At the r²SCAN level, the (100) surface plane of tetragonal AgCuIn₄ (I422, #97) (film thickness 13.7 Å) shows a density of states within about 0.2 eV of the Fermi level of 0.423 states/eV per atom.

According to GGA-PBE, the (110) surface plane of tetragonal LiTiO₂ (P4/mmm, #123) (film thickness 4.2 Å) has a density of states within about 0.2 eV of the Fermi level of 0.356 states/eV per atom.

According to r²SCAN, the (11-20) surface plane of trigonal Ti₂VCN₂ (P3m1, #156) (film thickness 8.9 Å) has a density of states within about 0.2 eV of the Fermi level of 0.391 states/eV per atom.

At the GGA-PBE level, the (11-20) surface plane of hexagonal BeTiB (P-6m2, #187) (film thickness 8.2 Å) shows a density of states within about 0.2 eV of the Fermi level of 0.571 states/eV per atom.

At the LDA level, orthorhombic VW (Cmmm, #65) shows a density of states within about 0.2 eV of the Fermi level of 0.837 states/eV per atom and a mean Fermi velocity of 5.215 10⁵ m/s.

According to RPBE, rutile-type ruthenia has a density of states within about 0.2 eV of the Fermi level of 0.558 states/eV per atom.

At the GGA-PBE level, the (11-20) surface plane of rhombohedral AuCu₃ (R-3m, #166) (film thickness 8.1 Å) (remark: doubtful: the k-mesh, or the interpolation on it, may be too coarse) shows a density of states within about 0.2 eV of the Fermi level of 0.321 states/eV per atom.

At the LDA level, a thin film exposing the (100) face of WRuO₄ (thickness ≈ 10 Å, indexed as {110} in the underlying tetragonal cell, S substituted for the outermost O) shows a density of states within about 0.2 eV of the Fermi level of 0.446 states/eV per atom, a spin polarisation near the Fermi level of 2.27 % and a largest spin moment on one atom of 0.529 μB.

According to r²SCAN, a thin film exposing the (010) face of NiSi₂P₃ (~11 Å thick, indexed on the ordered crystal's axes, outermost P replaced by Sb) has a density of states within about 0.2 eV of the Fermi level of 0.401 states/eV per atom.

According to GGA-PBE, a (001) film of LaBi (about 10 Å thick) (remark: doubtful) has a density of states within about 0.2 eV of the Fermi level of 0.101 states/eV per atom.

According to LDA, the (100) surface plane of tetragonal TiNbO₄ (I-4m2, #119) (film thickness 7.8 Å) has a density of states within about 0.2 eV of the Fermi level of 0.191 states/eV per atom.

According to optB88-vdW, the (100) surface of ZrTiSi2 (Pmn21) (3.7 Å film) has a density of states within about 0.2 eV of the Fermi level of 0.778 states/eV per atom.